r2SCAN meta-GGA run on monoclinic HfO2 [P21/c], In on Hf's site next to N on O's site, in its lowest form at each charge (remark: not checked against measurements) finished: relaxation volume (charge +4, Fermi level at the valence band top) = 13.2 Å³, relaxation volume (charge +4, Fermi level at the conduction band bottom) = 16.6 Å³, slope of the formation energy with tensile biaxial strain in the (001) plane (charge +4, Fermi level at the valence band top) = -112 meV/%, slope of the formation energy with tensile strain under uniaxial stress along [100] (charge +4, Fermi level at the valence band top) = -9 meV/%